Calculated properties

Within WC, orthorhombic Ta-V-W compound TaVW₂ in Pmmm, No. 47 (at the lattice parameters of TaTiW₂) is found to have a density of states N(E) averaged over approximately EF ± 0.2 eV of 0.953 states/eV per atom and a mean Fermi speed of 4.802 10⁵ m/s.

trigonal Re₂S₃Se in P3m1, No. 156 (at p = 1.5 GPa) was studied in r²SCAN+rVV10, where its density of states N(E) averaged over approximately EF ± 0.2 eV equals 0.870 states/eV per atom.

SrAg2As2 in I4/mmm was studied in r²SCAN, where its density of states N(E) averaged over approximately EF ± 0.2 eV equals 0.359 states/eV per atom.

Within PBEsol, cubic potassium tungsten silver fluoride K₂WAgF₆ in Fm3̄m, No. 225 is found to have a density of states N(E) averaged over approximately EF ± 0.2 eV of 1.725 states/eV per atom.

Within PBE+U, hexagonal tungsten titanium oxide WTiO₄ in P6̄m2, No. 187 (at the lattice parameters of WMoO₄) (remark: doubtful) is found to have a density of states N(E) averaged over approximately EF ± 0.2 eV of 0.121 states/eV per atom.

Within PBE+D3(BJ), NaCl-type AsSn (at p = 4 GPa) is found to have a density of states N(E) averaged over approximately EF ± 0.2 eV of 0.297 states/eV per atom and a mean Fermi speed of 15.52 10⁵ m/s.

Within LDA (VWN), B2 InRh is found to have a density of states N(E) averaged over approximately EF ± 0.2 eV of 0.606 states/eV per atom, a mean Fermi speed of 3.888 10⁵ m/s, an intraband plasma frequency ωp (isotropic average) of 4.804 eV and a mean ρ0 × λ over crystal directions of 12.10 10⁻¹⁶ Ω m².

A nanosheet of tantalum sulfide TaS₂ (both in-plane lattice constants changed by +1.6%) was studied in PW91, where its density of states N(E) averaged over approximately EF ± 0.2 eV equals 0.766 states/eV per atom.

orthorhombic Ir-Rh-Ni-Al compound IrRh₂NiAl₄ in Pmm2, No. 25 was studied in PBE, where its density of states N(E) averaged over approximately EF ± 0.2 eV equals 0.420 states/eV per atom.

monoclinic CSi₄Sn₃ in Pm, No. 6 (+1.6% [100] uniaxial strain) was studied in PBEsol, where its density of states N(E) averaged over approximately EF ± 0.2 eV equals 0.215 states/eV per atom, its E_strained − E_unstrained equals 1.105 meV atom⁻¹ and its longitudinal stress in uniaxial tension (+) or compression (−) equals 1.040 GPa.

rhombohedral BiGe₂InTe₅ in R3m, No. 160 (at p = 3 GPa) was studied in LDA, where its density of states N(E) averaged over approximately EF ± 0.2 eV equals 0.274 states/eV per atom.

Within PBEsol, Fe3Co2Ni in Cmmm (+3% uniaxial strain along [100], other dimensions held) is found to have a density of states N(E) averaged over approximately EF ± 0.2 eV of 0.970 states/eV per atom, a degree of spin polarisation around EF of -72.27 %, a maximum spin magnetic moment on a single atom of 2.706 μ_B and a longitudinal stress in uniaxial tension (+) or compression (−) of 8.569 GPa.